Computed values

## MgCdHgS3(0 1 0) surface in Imm2, No. 44, 8.2-Å-thick slab
MS-PBEl results
remark: doubtful: it includes the strain energy of another functional's geometry
E_surf: 0.31 J m⁻²

## GaAlPAs(11-20) surface in P3m1, No. 156, 7.8-Å-thick slab
r2SCAN meta-GGA results
E_surf: 0.77 J m⁻²